DFT results

crystal, symmetry, case, functional, remark, result
amorphous indium-gallium oxide (1:5 In:Ga), -, "O atom (bonded to 3 Ga; 3.08 Å from the defect) at an O vacancy with one H 2.2 Å away (charge -1; as H on metal; the missing O was bonded to 3 Ga; the metals nearest to the vacant site are Ga at 1.5 Å, Ga at 1.6 Å, Ga at 2.2 Å, In at 3.2 Å and Ga at 3.4 Å)", LAK on r2SCAN geometries, "such values missed their lab check; a learned potential made the glass; metals trap two of the electrons, and in HSE06 such forms are almost never as stable as charge +1", ¹⁷O quadrupole coupling constant (C_Q) 4.75 MHz
diamond-cubic germanium, -, "fluorine–vacancy defect pair (F_i–Vac_Ge), at the measured lattice, charge -1, spin 1, about Cs symmetry, nucleus: Ge with 4 Ge at 2.45 Å, 2.45 Å from the atom with the most spin, mean of 2 alike", PBEsol on HSE06 geometries, the ground state is unsure; probably depends on the cell's size; not a gapped ground state in this method, net unpaired spin inside the atomic Voronoi polyhedron 0.041 electrons
"t-Hf0.5Zr0.5O2 (110) slab in vacuum (P42/nmc, 6 cation layers)", -, "3.6 × 3.6 × 5.2 Å cell setting, Hf/Zr ordered in alternate layers, substitutional NH on 2 O site(s) per 26 Å² of each surface", LDA on r2SCAN+rVV10 geometries, not checked against measurements; the bare film is only metastable; it may have no barrier to the lower form; only metastable, "energy of reaction of the bare film with NH3 to release H2O, per O replaced by NH (exothermic if negative) 0.744 eV"
α-aluminum(III) oxide, R-3c, "yttrium–chlorine defect pair (Y_Al–Cl_O), defect charge of +1", DFT-r2SCAN, such values missed their lab check, initial-state O 1s core-level binding energy shift relative to the pristine crystal for an atom 4.0 Å from the defect center 0.44 eV; initial-state O 1s core-level binding energy shift relative to the pristine crystal for an atom 4.9 Å from the defect center 0.57 eV; initial-state O 1s core-level binding energy shift relative to the pristine crystal for an atom 5.4 Å from the defect center 0.50 eV
amorphous indium-zinc oxide (1:1 In:Zn), -, "In atom (with a share of the trapped electrons; neighbours O at 2.07, 2.12 and 2.35 Å; nearest metal Zn at 2.63 Å; 3.38 Å from the defect) at interstitial H (charge -1; as a hydroxyl; nearest metals Zn at 2.4 Å, Zn at 2.5 Å, Zn at 2.6 Å, Zn at 2.8 Å and In at 3.3 Å)", HSE06 ΔSCF on r2SCAN geometries, "not checked against measurements; a learned potential made the glass; it may ionize in a larger cell; metals trap two of the electrons, and in HSE06 such forms are almost never as stable as charge +1; without the cell's charged background, about 0.2 eV higher per unit of positive charge", core-electron binding energy shift ΔCEBE of In 3d from the In mean in the defect-free film -1.12 eV
polar orthorhombic Pca21 phase of HfO2 codoped with nitrogen on 3.12% and fluorine on 3.12% of the anion sites, -, "Hf32O60N2F2 cell at zero stress, coherent polarization reversal in which polar layers become spacers and vice versa", r2SCAN+rVV10, -, average anion displacement relative to the cations 0.545 Å; path-averaged Z* per anion -1.93 e
amorphous indium-gallium oxide (2:1 In:Ga), -, "O atom (bonded to 2 In and 1 Ga; 2.59 Å from the defect) at an O vacancy with one H 4.3 Å away (charge -1; as H on metal; the missing O was bonded to 2 In and 1 Ga; the metals nearest to the vacant site are In at 1.8 Å, In at 2.0 Å, In at 2.2 Å, In at 2.3 Å and In at 3.8 Å)", HSE06 on r2SCAN geometries, "such values missed their lab check; a learned potential made the glass; it may ionize in a larger cell; metals trap two of the electrons, and in HSE06 such forms are almost never as stable as charge +1", ¹⁷O quadrupole coupling constant (C_Q) 5.29 MHz
amorphous gallium-zinc oxide (5:1 Ga:Zn), -, "O atom (neighbours Ga at 1.86 Å (which has 4 O), Ga at 1.93 Å (3 O), Ga at 1.94 Å (5 O); 2.71 Å from the defect) at an O vacancy holding one H (charge 0; as H on metal; the missing O was bonded to 2 Ga and 1 Zn; nearest metals Ga at 1.6 Å, Zn at 2.1 Å, Ga at 2.8 Å, Ga at 3.1 Å and Ga at 3.2 Å)", LAK on r2SCAN geometries, a learned potential made the glass; this form is never the stable one in HSE06, s-orbital spin population in the atom's PAW sphere 0.011 electrons; p component of the local spin magnetization in the PAW sphere 0.064 electrons
"slab model of the monoclinic HfO2 (-111) surface (P21/c, free-standing, 6 cation layers)", -, "both faces carrying 2 H2O each, Al-doped (2 Al for Hf, 1 V_O) per 44 Å² cell, dopants in the outermost cation plane", r2SCAN on r2SCAN+rVV10 geometries, not checked against measurements; includes a lasting rearrangement of the host, solution energy relative to corundum and monoclinic HfO2 0.381 eV per Al
bare Ta(110), -, "C atom (bonded to H, N and C, and to Ta of the surface; C-N 1.45 Å, C-C 1.50 Å, C-surface Ta 2.35 Å) of intact adsorbed pyridine, coverage 0.81 per nm²", r2SCAN+rVV10, -, internuclear distance of the carbon-hydrogen bond 1.09 Å; Δz above the uppermost heavy atom of the adsorbate-free surface 1.9 Å
H migration toward the Co/Si-terminated (110) face of CoSi2 from just beneath it, -, "9.9 H atoms per nm² adsorbed (8 per cell), weakest-bound atom only, from its most stable site no deeper than 2.15 Å to the most stable adsorption site, remaining H left on the surface, over-the-barrier only", rev-vdW-DF2 + harmonic transition-state theory, "not checked against measurements; rough, as the saddle is mainly a motion of other atoms; the saddle leads to a state with another adatom moved", log₁₀[k(200 °C)/s⁻¹] 12.3; log₁₀[k(300 °C)/s⁻¹] 12.5; log₁₀[k(400 °C)/s⁻¹] 12.6
Ge-Si oxidation reaction of Ge(OH)2F-SiH3 (a molecular model of SiGe) with aqueous peroxyacetic acid, -, "3 extra explicit H2O, [etchant] = 1 M, multistep oxidation pathway", PBE0-D3(BJ)/SMD//B3LYP-D4, this method missed its lab check; ωB97M-V's barriers for Ge and SiGe are far above those from measured etch rates, "ΔG‡(25 °C, largest rise from reactants or any earlier minimum) 60.1 kJ/mol; log10 k (Eyring, per bond, k in s⁻¹, 25 °C, 1 M etchant) 2.3"
outward diffusion of B at the Al-terminated θ-CuAl2(001) surface, -, "1.4 B atoms/nm², from its most stable site 2.15 to 5 Å deep to that up to 2.15 Å deep", r2SCAN+rVV10 on rescaled rev-vdW-DF2 geometries, not checked against measurements, overall activation barrier E_a (not ZPE-corrected) 0.67 eV
β-gallium sesquioxide, C2/m, "lithium–hafnium defect pair (Li_Ga–Hf_Ga), charge 0, spin 1/2, on the Ga site with 6 O at a mean 2.00 Å and the Ga site with 6 O at a mean 2.00 Å, about C1 symmetry, nucleus: Hf with 6 O at 1.93 to 2.23 Å, part of the defect, 4.73 Å from the atom with the most spin", PBEsol on HSE06 geometries, the isotropic part lacks core polarization, ¹⁷⁷Hf Fermi contact hyperfine interaction -0.26 MHz; ¹⁷⁷Hf anisotropic hyperfine parameter b (A∥ = a + 2b) 0.11 MHz
shorted metal-ferroelectric-metal structure of Pca2_1 ZrO2(001) with W(110) as top and bottom electrodes, -, "8 cation planes thick, bcc W strained to fit the film, abrupt single-domain model, polarization counted from cubic fluorite, with 1/2 O removed and 1/2 N added for each outermost cation at its top interface, at the bottom electrode", LDA on r2SCAN+rVV10 geometries, the same calculation in r2SCAN+rVV10 missed its lab check; includes any change in the interface's bonding, electron barrier with polarization pointing away from the electrode minus that with it pointing toward the electrode -0.32 eV
amorphous In-Ga-Zn oxide (In:Ga:Zn = 1:1:2), -, "In atom (bonded to 6 O at 2.05 to 2.26 Å), defect-free, quenched sample 7", HSE06 on r2SCAN geometries, "such values missed their lab check, which had only other elements; a learned potential made the glass", nuclear quadrupole interaction constant C_Q(¹¹⁵In) 198 MHz
hydroxylated (-111) face of monoclinic-phase ZrO2 bearing 4.5 bridging OH groups per square nanometer, -, "surface Zr atom (bonded to 6 O, and to Cl of the adsorbate; 1.6 Å below the adsorbate-free surface's top heavy atom; one of 2 alike) beside intact adsorbed Cl2, surface concentration Γ = 0.75 nm⁻²", PBEsol ΔSCF on r2SCAN+rVV10 geometries, "its lab check passed, but had no case like this; at best metastable, as a reacted form is lower; a bond of the surface opens; less sure for a transition metal in a compound", Zr 3d5/2 relative binding energy (substrate line set to zero) -0.21 eV
the aqueous cleavage of the Si-O bond of Si(OSiH3)2(OH)-OH (a cluster model of SiO2) by H2PO4⁻, -, "3 further explicit waters, etchant at 1 mol/L, associative path", ωB97M-V/C-PCM//B3LYP-D4, this method missed its lab check, "ΔG‡(25 °C, largest rise from reactants or any earlier minimum) 43.1 kJ/mol; log10 k (Eyring, per bond, k in s⁻¹, 25 °C, 1 M etchant) 5.2"
product complex for the gas-phase ligand-exchange reaction PtHCl(CO)2 + AlH3 → PtH2(CO)2 + AlH2Cl, -, multiplicity: singlet, PW6B95-D3(BJ)//ωB97X-D3(BJ), not checked against measurements, relative enthalpy at 298 K (vs. separated reactants) -181.7 kJ/mol
"As• site back-bonded to two Ga and one As, near the interface of Al2O3 grown on As-terminated GaAs(001)", -, "1.6 Å into the GaAs from interface 2, the lower As-terminated (001) face of GaAs against Al2O3, total charge 0, reaction: among the atoms of As-H + HF, a step that breaks As-H, As-H, Ga-As and Al-F and forms As-As, As-H, Ga-H, Al-F, O-Al and Al-F", DFT-r2SCAN, one path at one site in one model; an end point may not be fully relaxed; the path dips below its start; not checked against measurements, initial-state energy E_IS referenced to the isolated neutral passivated dangling bond and HF(g) -1.80 eV
H2O adsorbed on Ir(211) precovered with 1.6 hfac per nm², -, "1.82 nm² cell, hfac: hexafluoroacetylacetonate", optB88-vdW//rev-vdW-DF2, the same calculation in rev-vdW-DF2 missed its lab check on clean surfaces; the clean surface's cell may differ in width, shift in adsorption energy vs. the clean surface (positive if weaker) -0.32 eV
reaction WOCl4(g) + CH3OH(g) → W(s) + CO(g) + 1/2 O2(g) + 4 HCl(g), -, -, ωB97M-V with measured sublimation enthalpies, this method missed its lab check, ΔH_r at 298 K 3.61 eV
a-SiO2 (4.1 OH/nm²), -, "band of the antisymmetric Si-O stretch of O bonded to two Si (mixed with the O-C stretch of CH3 bonded to O; one mode per cell) at the reacting site after the step O-H* + Si(nPr)(OMe)3 → O-Si(OMe)3* + C3H8, simulation cell of 1.5 nm²", rev-vdW-DF2, "one small patch, and a learned potential made the glass; the product may have lower forms", avg. bond length (stretching bonds) 1.629 Å
S-for-Al substitution at the Σ3 (112)[1-10] STGB of L1₂-ordered Al3Sc, -, with 1.22 solute atoms per square nanometre, LAK + Landauer transport, the same calculation in r2SCAN missed its lab check on pure metals' clean boundaries; may not be converged, solute-induced increase in specific grain boundary resistance 0.030 fΩ m²; area-normalized resistance 1.81 fΩ m²; electron reflection coefficient R (mean) 50.3 %; specific Landauer conductance (per unit area) 0.2786 ×10¹⁵ S/m²
Ru36Si24O40 in amorphous form, -, "melt-quenched, static structure", LDA + Kubo-Greenwood on PBEsol geometries, "the same calculation in r2SCAN missed its lab check on glasses; the true value may be far higher, owing to localization; glasses richer in Si come out far too low; its elements have begun to separate, so it may depend on the cell's size; a learned potential made the glass", residual electrical resistivity ρ_res 467 μΩ cm
clean (-111) facet of m-HfO2, -, "gain peak (mostly the antisymmetric N-C stretch of CH3 bonded to N) in the infrared difference spectrum (after less before, reacting groups only, field normal to the surface, 20 cm-1 line width) of the step SiMe3(NMe2) → SiMe3* + NMe2*, simulation cell of 1.3 nm²", r2SCAN+rVV10, such values missed their lab check in r2SCAN+rVV10; the product may have lower forms, harmonic vibrational wavenumber ν̃ 1041 cm⁻¹
substitutional fluorine impurity (F_O) in an amorphous oxide of In and Zn in the atomic ratio 1:2, -, "site: O, original bond lengths: O–Zn 1.96 and 2.03 Å, O–In 2.06 and 2.46 Å", HSE06 (relaxed in HSE06), a learned potential made the glass; not checked against measurements; one site in one model; one of its charges may have a lower form, transition level ε(−1/+1) measured down from the CBM -0.88 eV
amorphous InGaZnO4 quenched at 3 K/ps, -, "O atom (bonded to 1 In, 1 Ga and 2 Zn; 2.96 Å from the defect) at an O vacancy holding one H (charge -1; as H on metal; the missing O was bonded to 2 Ga and 2 Zn; nearest metals Ga at 1.6 Å, Zn at 1.7 Å, Zn at 2.0 Å, Ga at 2.5 Å and Zn at 3.4 Å)", DFT-r2SCAN, "such values missed their lab check; a learned potential made the glass; it may ionize in a larger cell; metals trap two of the electrons, and in HSE06 such forms are almost never as stable as charge +1", ¹⁷O quadrupole coupling constant (C_Q) 2.46 MHz; electric field gradient asymmetry parameter 0.35
reactant complex of the gas-phase oxidative addition Ru(acac)2(CO) + CH3CH2I → Ru(C2H5)(acac)2I(CO), -, singlet; acac: acetylacetonate, ωB97X-D3(BJ), -, length of the C–I bond that is cleaved in the reaction 2.13 Å; Mayer bond order (MBO) of the C–I bond cleaved during the reaction 1.00; Ru–C distance (bond formed in the reaction) 3.62 Å; MBO(Ru–C) for the bond formed during the reaction 0.00; Ru–I distance (bond formed in the reaction) 2.65 Å; MBO(Ru–I) for the bond formed during the reaction 0.63
hcp Ru(0001)/3.5 H atoms per nm²/hcp Ru(0001) junction, -, "sequence from the lowest layer up, close-packed atomic rows parallel to each other", DFT-r2SCAN, an idealized interface, Bader charge per area on the H (positive = electron loss) -0.8 e/nm²
"In-Ga-Zn oxide (amorphous, 3:1:2 metal atomic ratio)", -, "Zn atom (bonded to 4 O; 3.74 Å from the defect) at an O vacancy holding two H (charge 0; as two H on metals; the missing O was bonded to 2 In, 1 Ga and 1 Zn; nearest metals In at 2.0 Å, In at 2.2 Å, Ga at 2.3 Å, Zn at 2.8 Å and Ga at 3.3 Å)", DFT-r2SCAN, not checked against measurements; a learned potential made the glass; includes a lasting rearrangement of the glass; with the core hole its sign may differ, "initial-state Zn 1s core-level binding energy shift relative to the Zn average in the defect-free film -0.07 eV; initial-state contribution to the Zn 1s binding energy shift, referenced to the same atom with no defect present 0.07 eV"
nitrided SiO2 film on the Si(001) substrate, -, Si atom (bonded to 3 O at 1.61 to 1.62 Å and 1 Cl at 2.00 Å; bonded to the added Cl; 5.6 Å into the amorphous SiO2 from the other interface) at a Si dangling bond (backed by three O) with added Cl (charge 0; 5.7 Å into the amorphous SiO2 from the interface) in a stack, HSE06 ΔSCF, atoms' shifts narrowly missed their lab check; one small model of the interface; the frozen core made Si's shifts 12% too large in test molecules, Si 2p chemical shift relative to the same atom in the absence of the defect 0.77 eV